{"formula": "KCsGeCl6", "sg": "F-43m, No. 216", "xc": "DFT (LDA)", "remark": "doubtful: it includes the strain energy of another functional's geometry", "energy of mixing from K2GeCl6 and Cs2GeCl6 in the I4/m structure [meV/atom]": 8.113}